Within HSE06 hybrid DFT, indium on the hafnium site near the interface of a-HfO2 on a-In3GaZn2O8 (distance to interface 2 = 0.7 Å, in a-HfO2, O coordination number 8) (remark: one site in one model; a metastable level; includes a wider rearrangement of the stack; involves a charge at which the stack's own anions bond to each other; this method missed its lab check) is found to have a defect level (+1/0) above EV of a-In3GaZn2O8 of 1.21 eV, a CTL (+1/0) depth below the a-In3GaZn2O8 CBM of 1.05 eV, a defect level (+1/0) above EV of a-HfO2 of 1.17 eV and a CTL (+1/0) depth below the a-HfO2 CBM of 4.38 eV.